{"compound": "5-fold site on the GaF₃(011̄2) surface", "system": "ligand transfer F* + HCOOH → HCOO* + HF, which hands HCOO to a top Ga atom (originally bonded to 5 F), lateral cell area of 2.01 nm²", "method": "transition-state theory on HSE06-D3(BJ)//r²SCAN+rVV10", "remark": "r2SCAN+rVV10 missed its lab check on barriers; a lower path may exist", "log10(k/s⁻¹) from the adsorbed state at 150 °C": -3.1, "log10(k/s⁻¹) from the adsorbed state at 250 °C": -0.1, "log10(k/s⁻¹) from the adsorbed state at 350 °C": 1.9}
{"compound": "GaP", "system": "point defect V_P, M_tot = 1 μ_B at q = -2, M_tot = 0 μ_B at q = -3", "method": "HISS", "remark": "one charge is never the lowest (negative U); the same atoms are lower as another defect", "mass-weighted structural difference ΔQ = (Σ m_i ΔR_i²)^½ between charge states -2 and -3 [amu^½ Å]": 18.30, "maximum atomic displacement between charge states -2 and -3 [angstrom]": 1.91}
{"compound": "Ge₄Se₃S", "space_group": "P1̄, No. 2", "system": "point defect Ir_Ge, ordered alloy, 2i site coordinated by 1 S and 2 Se, mean distance 2.53 Å", "method": "HSE06", "remark": "spin-orbit coupling matters here, and is left out; less sure for a partly filled d or f shell; a charge may not be stable", "E(-3/-2) - E_VBM [eV]": 1.21, "E_CBM - E(-3/-2) [eV]": 0.26}
{"compound": "H-covered Si(001)-2×1, strained by +3.0% in its plane", "system": "reaction BH3(g) + H* → BH2* + H2(g) (exchange with a surface group; the two bonds swap partners) at a surface Si atom, 2.51 nm² cell", "method": "rev-vdW-DF2//r²SCAN+rVV10", "remark": "not checked against measurements; a higher saddle may lie on the way; the saddle covers only a later part of the step; the saddle covers only part of the step", "reverse activation energy from the adsorbed products [eV]": 0.08}
{"compound": "hydroxylated m-HfO₂(1̄11) with 2.3 terminal and 2.3 bridging OH groups per nm²", "system": "reaction O-H* + InMe3 → O-InMe2* + CH4 (first ligand exchange), 1.31 nm² slab cell", "method": "transition-state theory on ωB97M-V//r²SCAN+rVV10", "remark": "r2SCAN+rVV10 missed its lab check on barriers", "log10 r (r in s⁻¹ per free site), from the gas phase at 1 Torr and 300 °C": 3.8, "log10 r (r in s⁻¹ per free site), from the gas phase at 1 Torr and 400 °C": 3.1, "log10(k/s⁻¹) from the adsorbed state at 100 °C": 3.0, "log10(k/s⁻¹) from the adsorbed state at 200 °C": 5.1, "log10(k/s⁻¹) from the adsorbed state at 300 °C": 6.6, "log10(k/s⁻¹) from the adsorbed state at 400 °C": 7.6}
{"compound": "TiF₄ + H → TiF₃ + HF reaction with all species adsorbed on Si/Ti-terminated Ti₅Si₃(0001)", "method": "harmonic transition-state theory on RPBE//rev-vdW-DF2", "remark": "the program warned about an electronic state", "lg(k_f/s⁻¹) at 200 °C, site-normalised, unit coverages": -15.1, "lg(k_f/s⁻¹) at 300 °C, site-normalised, unit coverages": -10.2, "lg(k_f/s⁻¹) at 400 °C, site-normalised, unit coverages": -6.7, "lg(k_rev/s⁻¹) at 300 °C, site-normalised, unit coverages": 5.8}
{"compound": "rhombohedral (R3m) InGaZnO₄ in which 4% of the In is replaced by Ta ([Ta] = 4.9×10²⁰ cm⁻³)", "system": "periodically doped crystal, Ga and Zn segregated by layer, neutral dopants, cell held at the pristine r2SCAN size and shape, no spin-orbit interaction", "method": "LAK on r²SCAN geometries", "remark": "not checked against measurements", "Fermi energy measured from the bottom of the conduction band in the dopant-free host with as many added electrons and a uniform neutralizing background [eV]": 1.109}
{"compound": "one Mn adatom on strained Cu(110) (ε_xx = ε_yy = +1.5%)", "method": "PBEsol", "remark": "the same calculation in r2SCAN+rVV10 missed its lab check on metal adatoms", "E_ad, free-atom reference (negative for exothermic adsorption) [eV]": -3.427}
{"compound": "beta-Si3N4", "space_group": "P63/m", "system": "Ti on Si's site next to a vacancy of N, on the N site with 3 Si neighbours at a mean 1.74 Å, net spin 0 μB at charge -1 and 1 μB at charge -2, in a metastable form at charge -1", "method": "HSE06", "remark": "such energies were too low in their lab check", "vertical luminescence energy for conduction-band electron capture, initial defect charge -1 [eV]": 1.41, "Franck-Condon photoionization energy for electron release from charge -2 [eV]": 2.62, "vertical transition energy for radiative hole capture, initial charge state -2 [eV]": 3.14, "vertical absorption energy for exciting a valence band electron to the defect at charge -1 [eV]": 4.36}
{"compound": "alpha-Al₂O₃", "space_group": "R3̄c, No. 167", "system": "point defect Co_Al, charge -2, spin 1, about C3 symmetry, nucleus: Al with 6 O at 1.78 to 2.00 Å, 3.56 Å from the atom with the most spin, mean of 3 alike", "method": "r²SCAN on HSE06 geometries", "aluminum-27 nuclear quadrupole coupling eQV_zz/h [MHz]": -5.67, "net spin within the atom's Voronoi cell [electrons]": 0.001}
{"compound": "rock salt Al0.67Sc0.33N with Ca on 2.08% of the cation sites and Ti on 2.08% of the cation sites", "system": "stress-free, one quasi-random Al30Sc16TiCaN48 cell", "method": "HSE06 on r²SCAN+rVV10 geometries", "remark": "not checked against measurements", "valence-band-edge shift from the wurtzite phase, referenced to the anions [eV]": 1.22, "CBM offset from the wurtzite phase with alignment at the anions [eV]": -0.97}
{"compound": "wurtzite-structure AlN containing 8.33 at.% gallium and 8.33 at.% yttrium relative to total cations", "system": "zero external stress, single Al₄₀Ga₄Y₄N₄₈ SQS cell, concerted ferroelectric switching via layered hexagonal geometry", "method": "PBEsol", "half of the polarisation reversal 2P_s along the c-axis [μC cm⁻²]": 127.2}
{"compound": "2H-WSe2 (P63/mmc) with Sn on 4.17% of the W sites (6.7×10²⁰ cm⁻³)", "system": "bulk layered crystal, periodic array of neutral dopants, at the undoped r2SCAN+rVV10 lattice, site symmetry -6m2, no spin-orbit coupling", "method": "r²SCAN on r²SCAN+rVV10 geometries", "remark": "not checked against measurements; another form is close in energy, and other methods may prefer it; one dopant per cell can't show mixed charge states", "host-band free-carrier count per dopant": 0.00}
{"compound": "an α-In2Se3-type monolayer of AlInTe3 (Te-Al-Te-In-Te from the bottom)", "system": "the polar form is the one with its fourfold metal below, in a form with sixfold metals and the middle anion centred (AbCaB), on the polar form's lattice", "method": "LDA", "remark": "not checked against measurements; the gap closes away from the polar form, so it's sensitive to the k-mesh", "energy relative to the polar phase [meV per 5-atom cell]": 114.60}
{"compound": "Al₄Sb₃As", "space_group": "P4̄3m, No. 215", "system": "point defect Sr_Al, ordered alloy", "method": "HSE06", "remark": "spin-orbit coupling matters here, and is left out; not checked against measurements", "E(-1/0) - E_VBM [eV]": 0.42, "E_CBM - E(-1/0) [eV]": 1.01}
{"compound": "single H trapped at an O vacancy in amorphous In–Y–O with an In:Y cation ratio of 5:1", "method": "HISS", "remark": "a learned potential made the glass; not checked against measurements", "spread (1σ) over sites in the reaction energy per H of H₂ gas filling the vacancy, with charge 0 empty and +1 filled and the Fermi energy at the CBM [eV]": 0.41, "spread (1σ) over sites in the reaction energy per H of H₂ gas filling the vacancy, with charge +2 empty and +1 filled and the Fermi energy at the CBM [eV]": 0.27}
{"compound": "SiO₂(101) (α-cristobalite, 4.9 single silanols/nm²)", "system": "band of the Sn-O stretch of OH bonded to Sn (the higher in wavenumber of 2 such; one mode per cell) at the reacting site before the step Sn-O-H* + HfCl4 → Sn-O-HfCl3* + HCl (earlier: SnCl4 binds at O-H and loses Cl as HCl, then H2O replaces the grafted group's Cl with OH, releasing HCl (three times)), lateral cell size 1.6 nm²", "method": "r²SCAN+rVV10", "average length of the stretching bonds [angstrom]": 1.960, "axial component of the bond's Cartesian interatomic force constant [eV/Å²]": 18.8}
{"compound": "Co(CH₂CHCH₂)(CO)₃* → Co(CO)₃* + CH₂CHCH₂* step on a mixed Co/Si-terminated CoSi(100) slab carrying 2.6 co-adsorbed CH₂CHCH₂ per nm² beforehand", "system": "simulation cell of 1.56 nm² in the surface plane", "method": "RPBE//rev-vdW-DF2", "remark": "any barrier to entering the layer is left out", "apparent activation energy relative to the gas-phase reactant [eV]": 2.29}
{"compound": "intermediate in the gas-phase ligand metathesis WHCl₅ + BH₃ → WH₂Cl₄ + BH₂Cl", "system": "2S+1 = 1, both reactant-side and product-side bonds present", "method": "PBE0-D3(BJ)//ωB97X-D3(BJ)", "remark": "not checked against measurements", "H(298 K) − ΣH(free reactants, 298 K) [kJ mol⁻¹]": -141.0}
{"compound": "θ-CuAl₂(001) (Al-terminated)/α-quartz SiO₂(0001) (O-terminated) CSL interface with W in place of Al", "system": "interfacial solute density of one atom per 1.08 nm², 3:5 surface cells in coincidence at 15°, SiO₂ side strained by 3.5% and -0.4%", "method": "PBEsol", "remark": "not checked against measurements; an idealized interface, with no sites tried inside the SiO2; the partner has distorted", "lowest segregation energy, referenced to a substitutional site in bulk CuAl₂ (negative values favour segregation) [eV]": -0.17}
{"compound": "diamond (C)", "system": "Hᵢ-Cᵢ pair, charge 0, Cs symmetry, local vibrational mode: the 3rd highest of 7, a bend or wag of H across its bond to C", "method": "r2SCAN", "kinetic energy distribution (KED) fraction for the H atom in the defect": 0.67, "kinetic energy distribution (KED) fraction for the C atom in the defect": 0.15, "fraction of the mode's kinetic energy on one C atom 1.31 Å from the defect C atom": 0.13, "kinetic energy fraction of the mode localized on a C atom near the defect": 0.02, "angle of the mode eigenvector to a ⟨100⟩ axis at the defect's hydrogen atom [deg]": 7}
{"compound": "ZnO", "space_group": "P63mc", "system": "wurtzite structure, under a constant hydrostatic pressure of 4 GPa, in tension along [2-1-10], other stresses relaxed, stress and strain counted from the hydrostatic state", "method": "r2SCAN", "Cauchy stress at 1% tensile strain [GPa]": 1.12, "Cauchy stress at 2.5% tensile strain [GPa]": 2.73, "Cauchy stress at 5% tensile strain [GPa]": 5.23, "Cauchy stress at 7.5% tensile strain [GPa]": 7.64, "Cauchy stress at 10% tensile strain [GPa]": 9.82, "Cauchy stress at 12.5% tensile strain [GPa]": 11.7}
{"compound": "Hf(NEtMe)4 adsorbed on bare TiN(111), ending in Ti", "system": "coverage 0.68 per nm², intact", "method": "r²SCAN+rVV10", "remark": "the slab's magnetism is unchecked; the slab's magnetism is probably much exaggerated; at best metastable, as a reacted form is lower in r2SCAN+rVV10", "shortest bond from adsorbate C to surface Ti [angstrom]": 2.67, "shortest bond from adsorbate N to surface Ti [angstrom]": 2.26, "shortest bond from adsorbate H to surface Ti [angstrom]": 2.10, "largest change in Hf–N bond distance upon adsorption [angstrom]": 0.179, "largest change in C–H bond distance upon adsorption [angstrom]": 0.032, "largest change in C–N bond distance upon adsorption [angstrom]": 0.026}
{"compound": "Si4O5N2 on Si(001)", "system": "O atom (bonded to 2 Si at 1.64 to 1.70 Å with an angle of 152°; 2.5 Å from the defect's centre; 2.7 Å into the amorphous Si4O5N2 from the interface) at an O vacancy with added F (charge +1; 0.3 Å into the amorphous Si4O5N2 from the interface) in a stack", "method": "PBEsol ΔSCF on HSE06 geometries", "remark": "atoms' shifts narrowly missed their lab check; one small model of the interface", "O 1s BE shift (reference: mean peak position inside the amorphous Si₄O₅N₂, defect absent) [eV]": 0.96, "initial-state contribution to the O 1s core-level shift relative to the mean line position inside defect-free amorphous Si₄O₅N₂ [eV]": 1.28, "final-state contribution to the O 1s core-level shift relative to the mean line inside defect-free amorphous Si₄O₅N₂ [eV]": -0.32}
{"compound": "Ni on W's site beside a vacancy of Se in free-standing monolayer 2H-WSe2", "method": "r²SCAN+rVV10+SOC", "remark": "such values missed their lab check", "E(-2/-1) - E_VBM [eV]": 1.89, "E_CBM - E(-2/-1) [eV]": -0.48, "(-1/-2) charge transition level relative to the vacuum level [eV]": -3.20}
{"compound": "Ge", "system": "V_Ge-Ga_Ge pair, at the measured lattice, charge 0, spin 1/2, about Cs symmetry, nucleus: Ge with 4 Ge at 2.45 to 2.48 Å, 2.48 Å from the atom with the most spin, mean of 2 alike", "method": "DD-PBE0 on HSE06 geometries", "remark": "sensitive to the k-mesh", "net spin within the atom's Voronoi cell [electrons]": 0.045}
{"compound": "anatase (TiO₂)", "system": "point defect Zn_Ti, M_tot = 1 μ_B at q = -1, M_tot = 0 μ_B at q = -2", "method": "HISS", "remark": "one charge is never the lowest (negative U); the host also self-traps holes; such barriers missed their lab check, and real ones can be far lower", "classical barrier to hole trapping by the defect in charge state -2, from configuration-coordinate curves [eV]": 0.00, "Marcus activation energy for hole capture by the defect in charge state -2 [eV]": 0.00}
{"compound": "amorphous In-Ga-Zn-O (In:Ga:Zn = 2:1:1)", "system": "Ga atom (with a share of the trapped electrons; neighbours O at 1.88, 1.91 and 2.06 Å; nearest metal In at 2.65 Å; 1.59 Å from the defect) at an O vacancy with one H 2.9 Å away (charge -1; as H on metal; the missing O was bonded to 2 In, 1 Ga and 1 Zn; the metals nearest to the vacant site are Ga at 1.6 Å, In at 1.9 Å, Zn at 2.3 Å, In at 2.3 Å and Zn at 3.0 Å)", "method": "HSE06 on r²SCAN geometries", "remark": "such values missed their lab check; a learned potential made the glass; it may ionize in a larger cell; metals trap two of the electrons, and in HSE06 such forms are almost never as stable as charge +1; the sign means little, as η is near 1", "NQCC C_Q for Ga-71 [MHz]": 17.3, "quadrupole asymmetry parameter η": 0.95}
{"compound": "a 6-atom Al cluster on monolayer MoTe2", "system": "lowest form found, unreacted with the surface", "method": "HSE06+D3(BJ)//r²SCAN+rVV10", "remark": "the same calculation in r2SCAN+rVV10 missed its lab check", "island binding energy per atom with respect to well-separated adatoms (> 0 if bound) [eV]": 0.63, "binding energy per atom relative to free atoms (positive = bound) [eV]": 2.46, "energy required to break up into separate 4- and 2-atom clusters on the surface [eV]": 2.10}
{"compound": "CH₃N(CH)CH₃ adsorbed on RuAl(110) exposing both Al and Ru atoms", "method": "rev-vdW-DF2", "shortest C–Ru bond length between adsorbate and surface [angstrom]": 2.07, "shortest C–Al bond length between adsorbate and surface [angstrom]": 2.38, "shortest N–Al bond length between adsorbate and surface [angstrom]": 2.09, "longest carbon-nitrogen bond length in the adsorbate [angstrom]": 1.50}
{"compound": "amorphous In-Ga-O with In:Ga = 2:1", "system": "In atom (bonded to 6 O; 3.31 Å from the defect) at an O vacancy holding one H (charge +1; as H on metal; the missing O was bonded to 1 In and 2 Ga; nearest metals Ga at 1.8 Å, Ga at 2.0 Å, In at 2.6 Å, In at 3.3 Å and In at 3.3 Å)", "method": "r2SCAN", "remark": "not checked against measurements; a learned potential made the glass; without the cell's charged background, about 0.2 eV higher per unit of positive charge; with the core hole its sign may differ", "In 1s BE shift (initial state only) vs. mean In BE of the defect-free film [eV]": 0.31, "In 1s binding energy shift in the initial-state approximation, relative to the same atom without the defect [eV]": 0.13}
{"compound": "amorphous In-Ga oxide (In:Ga = 1:5)", "system": "Ga atom (neighbours O at 1.87, 1.90, 1.96 and 1.98 Å; H at 1.61 Å; nearest metal Ga at 2.75 Å; 1.61 Å from the defect) at an O vacancy with two H 3.9 and 4.1 Å away (charge 0; as two H on metals; the missing O was bonded to 3 Ga; the metals nearest to the vacant site are Ga at 2.1 Å, Ga at 2.1 Å, Ga at 2.8 Å, Ga at 2.9 Å and Ga at 2.9 Å)", "method": "LAK on r²SCAN geometries", "remark": "such values missed their lab check; a learned potential made the glass; includes a lasting rearrangement of the glass", "NQCC C_Q for Ga-71 [MHz]": -26.4, "quadrupole asymmetry parameter η": 0.51}